Ba$_{4}$Bi$_{3}$ [I-43d] was studied in r2SCAN+rVV10, where its modulus of elasticity in shear equals 13.9 GPa, its Young's modulus equals 35.9 GPa, its Poisson's ratio σ equals 0.29, its density equals 6.57 g/cm3, its bulk modulus under hydrostatic loading equals 28.2 GPa and its Ranganathan–Ostoja-Starzewski anisotropy index equals 0.53.

Cr$_{2}$MnFe [Pmmm] was studied in r2SCAN, where its L* value equals 78, its a* (CIELAB colour) equals 0.00, its CIE 1976 b* coordinate equals -3 and its CIE 1976 a,b chroma equals 3.

Within HSE06, Cs$_{2}$CuAuBr$_{2}$Cl$_{4}$ [I4/mmm] is found to have a theoretical E$_{g}$ (direct) of 0.93 eV, a theoretical SOC-corrected band gap of 0.92 eV and a theoretical min. direct gap (incl. SOC) of 0.98 eV.

Within r2SCAN, NaScSeS [R3m] is found to have a basal-plane hole effective mass of 0.47 m_e and a hole effective mass along the c axis of 5.6 m_e.

Co$_{3}$Cr(PO$_{4}$)$_{4}$ [Pm] was studied in r2SCAN+U, where its shortest P–O bond length equals 1.51 Å, its shortest Co–O bond length equals 1.84 Å and its shortest Cr–O bond length equals 1.93 Å.

ScIr4Ga3 [P4/mmm] was studied in r2SCAN, where its shortest Ir–Ga bond length equals 2.60 Å and its shortest Sc–Ir bond length equals 2.72 Å.

Within HSE06, Cs2KGaAs2 [Ibam] is found to have a theoretical E$_{g}$ (direct) of 1.52 eV and a theoretical SOC-corrected band gap of 1.44 eV.

sinnerite (Cu$_{6}$As$_{4}$S$_{9}$) was studied in r2SCAN, where its DOS effective mass m$_{d}$* of the conduction band equals 2.0 m_e, its N$_{C}$ (300 K) equals 6.9e+19 cm^-3, its splitting between the lowest and second-lowest conduction bands equals 0.04 eV, its m$_{h}$* equals 0.74 m_e, its density of states effective mass of holes equals 1.3 m_e and its VB effective density of states at 300 K equals 3.5e+19 cm^-3.